DFT results

## trigonal Li$_{2}$Y$_{2}$MgHfZr$_{3}$N$_{8}$ (P3m1), spin-orbit: if heavy
the bands' velocities (r²SCAN, with PBEsol's spin-orbit correction) results
Drude plasma frequency from r2SCAN, SOC-corrected where applicable: 3.62 eV

## orthorhombic BaTi$_{2}$Ge$_{2}$Te$_{3}$ (Cmcm), spin-orbit: if heavy
the bands' velocities (r²SCAN, with PBEsol's spin-orbit correction) results
Drude plasma frequency from r2SCAN, SOC-corrected where applicable: 2.34 eV